Computed values

HSE06 hybrid DFT run on Sr2MnSb2 (space group Pnma), (010) surface, ending in SrSb over Mn, from the bulk band edges finished: electron affinity χ = 2.66 eV
r2SCAN meta-GGA run on LiBrO4·H2O (space group C2/c), (10-1) surface, ending in O over BrO2H, from the bulk band edges finished: electron affinity χ = 4.72 eV
HSE06 hybrid DFT run on monoclinic Ca2ScWO6 (space group P21/c), (001) face, terminated by 2 O, with ScW beneath, from the bulk band edges finished: electron affinity χ = 2.60 eV
HSE06 hybrid DFT run on monoclinic C12H8Cl2FeN4 (space group P21/c), (001) face, terminated by half a plane of H, with half a plane of H, C, CH, C, Cl, N, H, N, C, C, FeC2, C, C, N, H, N, Cl, C, CH, C, 2 H, 2 H and C beneath, from the bulk band edges finished: electron affinity χ = 2.78 eV
r2SCAN meta-GGA run on Sc2Si9B36C (space group Cm), (20-1) surface, ending in half a plane of Sc over Si, from the bulk band edges finished: electron affinity χ = 4.29 eV
HSE06 hybrid DFT run on tetragonal AgCuIn2Se4 (space group I-4), (001) face, terminated by half a plane of CuIn, with 2 Se beneath, from the bulk band edges finished: electron affinity χ = 4.22 eV
HSE06 hybrid DFT run on triclinic Sr2Cr3O8 (space group P-1), (011) face, O-terminated, with O and SrCr beneath, from the bulk band edges finished: electron affinity χ = 3.54 eV
r²SCAN+U run on hexagonal BaFe4O7 (space group P63/m), (10-10) face, BaFe2O4-terminated, with Fe4O6 beneath, from the bulk band edges finished: electron affinity χ = 3.18 eV
r²SCAN+rVV10 run on triclinic CaB2O(OH)6·2H2O (space group P-1), (100) face, H-terminated, with O beneath, from the bulk band edges finished: electron affinity χ = 1.05 eV
r2SCAN meta-GGA run on Ba5Er2Al2ZrO13 (space group P63/mmc), (0001) surface, ending in half a plane of BaO over Al, from the bulk band edges (remark: 4f levels left out) finished: electron affinity χ = 1.57 eV
HSE06 hybrid DFT run on tetragonal Cu2MgSnTe4 (space group I-4), (103) face, Sn-terminated, with Te beneath, from the bulk band edges finished: electron affinity χ = 4.63 eV
HSE06 hybrid DFT run on cubic Sr3LaP3 (space group P213), (100) face, terminated by half a plane of P, with SrLa beneath, from the bulk band edges finished: electron affinity χ = 1.95 eV
r2SCAN meta-GGA run on cubic BaZrO3 (space group Pm-3m), (210) surface, ending in half a plane of BaO over ZrO2, from the bulk band edges finished: electron affinity χ = 1.02 eV
HSE06 hybrid DFT run on orthorhombic Ag2GeTe2Se (space group Cmc21), (100) face, Te-terminated, with Ag beneath, from the bulk band edges finished: electron affinity χ = 4.67 eV
HSE06 hybrid DFT run on tetragonal scheelite bismuth vanadate (space group I41/a), (001) face, terminated by 2 O, with BiV beneath, from the bulk band edges finished: electron affinity χ = 4.61 eV
r²SCAN+U run on monoclinic MnSe2O5 (space group C2/c), (001) face, Se-terminated, with O beneath, from the bulk band edges finished: electron affinity χ = 3.00 eV